Simulation summary

| Crystal | Case | Theory | Remark | Offset ΔQ of the potential energy curve minima for charge states +1 and 0 [amu^½ Å] | Peak atomic displacement for the +1/0 charge-state pair [Å] |
|---|---|---|---|---|---|
| silicon-I | Pt–Si defect pair (Pt_Si–Si_i), net magnetization 1 μB (q = +1), 0 μB (q = 0) | DD-r2SCAN | it has rearranged away from the named sites | 1.09 | 0.08 |